First-principles data

Crystal & Space group & System & Method & Remark & Result \\
\hline
Si(001) channel with Al-doped HfO2/SiO2 as gate dielectric & - & Si atom (bonded to 4 O at 1.60 to 1.63 Å; 2.4 Å into the amorphous SiO2 from the SiO2/HfO2 interface nearest the channel's upper face) in a stack & HSE06 & one small model of the interface & intrinsic-atomic-orbital (IAO) charge of Si (ground state) 1.83 e \\
ZrO2, polar orthorhombic phase (Pca21) & - & (111) film, equibiaxial strain 0% (tensile positive) & r²SCAN & not checked against measurements & lattice constant a 5.286 Å; lattice constant b 5.072 Å; lattice constant c 5.097 Å \\
diamond cubic Si & Fd-3m & interstitial Os, charge -1, spin 1/2, about D2d symmetry, nucleus: Si with 4 Si at 2.35 to 2.36 Å, 4.48 Å from the atom with the most spin, mean of 4 alike & HSE06 & - & net spin on the atom (in its Voronoi cell) 0.002 electrons \\
non-crystalline Al2O3 with 7.2 surface OH groups per square nanometer & - & reaction [C2H2N3]* + Mo(CO)6 → [C2H2N3]Mo(CO)5* + CO at a full inhibitor layer of 1,2,4-triazole (bound by triazole + OH* → C2H2N3* + H2O; 2.7 per nm²), less one molecule per cell,, supercell area of 1.11 nm² & HSE06-D3(BJ)//r²SCAN+rVV10 & not checked against measurements; one patch of a glass that a learned potential made; the slab has a lower form & reaction energy (from the separated reactants to the adsorbed products) -0.18 eV \\
α-cristobalite SiO2(101) with 4.9 single silanols per nm² & - & band of the torsion of CH3 bonded to N (3 modes per cell) at the reacting site after the step O-H* + HfCp(NMe2)3 → O-Hf(C5H5)(NMe2)2* + HNMe2, 1.6 nm² cell & r²SCAN+rVV10 & the product may have lower forms; less sure, as it couples to atoms that were held & share of the named motion in the band 48 % \\
Al3Sc & Pm-3m & Au migration by the vacancy mechanism, on Al's site, paired with a vacancy of Al & optB86b-vdW on r²SCAN geometries & not checked against measurements; activation energies built on it missed their lab check & migration barrier (in all three dimensions) 1.08 eV; top of the highest hop in which the guest moves (above the lowest guest-vacancy pair) 1.08 eV \\
polycrystalline bcc W interconnect line with no liner & - & trench depth = 2 × width, 295 K, diffuse wall scattering, grains as long as the line is wide & LAK + a Boltzmann-Landauer line model & not checked against measurements; some of the line model's inputs missed their lab checks & resistance per length (8 nm wide trench) 3020 Ω/μm; resistance per length (10 nm wide trench) 1610 Ω/μm; resistance per length (15 nm wide trench) 519 Ω/μm; resistance per length (20 nm wide trench) 237 Ω/μm; resistance per length (50 nm wide trench) 22.1 Ω/μm \\
bare RuAl(110) surface & - & surface Ru atom (bonded to H, 6 Al and 4 Ru, and to C and B of the adsorbate; 0.1 Å above the adsorbate-free surface's top heavy atom; one of 2 alike) beside intact adsorbed BMe3, areal coverage of 1.00 per square nanometer & r²SCAN ΔSCF on r²SCAN+rVV10 geometries & its lab check passed, but had no case like this; its calibration, in a metal, may not carry over & core-level Ru 3d5/2 binding energy (from the Fermi level, calibrated to one measured line) 278.86 eV \\
RuOF* → RuO* + F* on Ru(0001) precovered with 13.8 Zn/nm² & - & A = 1.02 nm² & harmonic transition-state theory on r²SCAN+rVV10//rev-vdW-DF2 & the same calculation in rev-vdW-DF2 missed its lab check on clean surfaces' barriers; the surface itself rearranges & log10 of the backward rate constant in s⁻¹ (300 °C, per site at unit coverages) 7.1 \\
aqueous conversion of [Co(NH3)(OH)(H2O)4]²⁺ (octahedral, singlet) to [Co(NH3)(OH)(H2O)4]²⁺ (octahedral, quintet) & - & - & ωB97M-V/SMD//B3LYP-D4 with no outer waters & not checked against measurements & standard Gibbs energy change at 25 °C 29.2 kJ/mol \\
HfSiO4 & I41/amd & Al on Si's site, charge +1, spin 1, about C2 symmetry, nucleus: Si with 4 O at 1.62 to 1.63 Å, 3.27 Å from the atom with the most spin, mean of 2 alike & HSE06 & a lower, rearranged state exists & net spin on the atom (in its Voronoi cell) -0.002 electrons; net p spin on the atom (in its PAW sphere) -0.001 electrons \\
aqueous oxidation of the Si-Si bond of SiH-Si under the dimer of a nine-atom cage cut from Si(100) and capped with H (a cluster model of silicon) by HO2⁻ & - & 1 M etchant, +3 explicit H2O, multi-step oxidation & LC-ωPBE-D3(BJ)/SMD//B3LYP-D4 & this method missed its lab check & Gibbs energy barrier at 25 °C (largest rise from the reactants or any minimum reached first) 75.3 kJ/mol; log10 of the Eyring rate per bond in s⁻¹ (25 °C, 1 mol/L of etchant) -0.4 \\
the gas-phase dissociative ionization e⁻ + BrO2 → BrO + O⁺ + 2 e⁻ & - & - & ωB97M-V//ωB97X-D3(BJ) & not checked against measurements & thermochemical threshold energy at 0 K 15.69 eV \\
hydroxylated (-111) face of monoclinic-phase HfO2 bearing 2.3 terminal and 2.3 bridging OH groups per square nanometer & - & N atom (in C7H11HfN; bonded to 2 C and Hf, and to Hf of the surface) of the adsorbed product of the step O-H* + O-Hf(C5H5)(NMe2)2* → (O)2Hf(C5H5)(NMe2)* + HNMe2 (earlier: HfCp(NMe2)3 binds at O-H and loses NMe2 as HNMe2), areal coverage of 0.76 per square nanometer & r²SCAN on r²SCAN+rVV10 geometries & the product may have lower forms & Bader charge of N (ground state) -1.28 e; Bader charge of N (with the core hole, counting its charge) -1.20 e; adsorbate's gain of Bader electrons with the core hole (which overstates the charge transfer) 0.24 \\
isolated system of one neutral antimony atom and one neutral cesium atom & - & lowest-energy state found, with respect to the isolated atoms & scalar-relativistic r²SCAN & not checked against measurements & interaction energy (1.4 Å apart) 73.25 eV; interaction energy (1.5 Å apart) 51.66 eV; interaction energy (1.6 Å apart) 36.31 eV; interaction energy (1.8 Å apart) 17.59 eV; interaction energy (2 Å apart) 8.262 eV; interaction energy (2.2 Å apart) 3.714 eV \\
Cl-covered Ge(110) & - & neutral C atom on Ge's site, surface supercell of 1.36 nm² & r²SCAN+rVV10 & this method missed its lab check; includes the strain of a crowded layer & segregation energy from the sixth atomic layer to the top atomic layer (negative if favourable) -0.63 eV; segregation energy from the sixth atomic layer to the second atomic layer (negative if favourable) -0.68 eV; segregation energy from the sixth atomic layer to the third atomic layer (negative if favourable) -0.22 eV; segregation energy from the sixth atomic layer to the fourth atomic layer (negative if favourable) -0.10 eV \\